1. a-SiCN:H with 39 at.% H (modeled as Si$_{36}$N$_{22}$C$_{28}$H$_{54}$), reaction Si-C + H2S → Si-SH + H-C of one molecule with one Si-C bond, at one 1.92 Å bond picked for a low transition state, with the attacked Si bonded to 2 N and 2 C, and the leaving C to 1 H and 3 Si at angles of 93°, 102° and 146° to the bond: r2SCAN+rVV10 (remark: this method missed its lab check on reaction energies; the glass is a bond-switching model) ΔG$_{rxn}$ (25 °C, each gas at 1 bar) 0.07 eV, ΔG$_{rxn}$ (400 °C, each gas at 1 bar) 0.71 eV, ΔG$_{rxn}$ (900 °C, each gas at 1 bar) 1.52 eV